compound  symmetry  case  functional  remark  result
Ge4SeS3  P-1  Se-site Te (Te_Se), an ordered alloy, in the growth that favours it most, with chemical potentials relative to the elements of -0.13 eV for Te and -0.48 eV for Se  r2SCAN+rVV10 with HSE06 band edges  not checked against measurements  formation energy at the VBM for charge state 0 0.31 eV; formation energy with the Fermi level at midgap 0.31 eV
Mg3CdTe4  P-43m  Cd-site Ir (Ir_Cd), an ordered alloy, in the growth that favours it most, with chemical potentials relative to the elements of 0 eV for Ir and -0.52 eV for Cd  r2SCAN+rVV10 with HSE06 band edges  not checked against measurements  formation energy at the VBM for charge state +2 1.82 eV; formation energy at the VBM for charge state +1 2.10 eV; formation energy at the VBM for charge state 0 2.91 eV; formation energy at the VBM for charge state -1 5.03 eV; formation energy at the VBM for charge state -2 7.84 eV; formation energy with the Fermi level at midgap 2.91 eV
C-type Dy2O3  -  interstitial Ru (Ru_i), in the growth that favours it most, with chemical potentials relative to the elements of 0 eV for Ru  r2SCAN with HSE06 band edges  a lower state may be missing; the guest's 4f shell is frozen; not checked against measurements  formation energy at the VBM for charge state +2 -2.45 eV; formation energy at the VBM for charge state +1 1.16 eV; formation energy at the VBM for charge state 0 5.29 eV; formation energy at the VBM for charge state -1 10.13 eV; formation energy at the VBM for charge state -2 14.75 eV; formation energy with the Fermi level at midgap 3.01 eV
HfZrO4  Cmmm  Zr-site Pt (Pt_Zr), in the growth that favours it most, with chemical potentials relative to the elements of 0 eV for Pt and -9.04 eV for Zr  r2SCAN with HSE06 band edges  the host itself is unstable; the chemical potentials are unsure; not checked against measurements  formation energy at the VBM for charge state -4 15.03 eV; formation energy with the Fermi level at midgap 0.64 eV